{"formula": "monoclinic hafnium oxide", "sg": "P21/c, #14", "case": "tin–titanium complex (Sn_Hf–Ti_Hf), charge +1, spin 1/2, about C1 symmetry, nucleus: Hf with 7 O at 2.03 to 2.23 Å, 2.23 Å from the atom with the most spin", "xc": "DD-PBE0 on HSE06 geometries", "remark": "hardly checked against measurements for such a metal; the isotropic part lacks core polarization", "isotropic hyperfine coupling constant of ¹⁷⁷Hf [MHz]": -13.5, "axial part (A∥ − A_iso)/2 of the ¹⁷⁷Hf hyperfine tensor [MHz]": -0.63}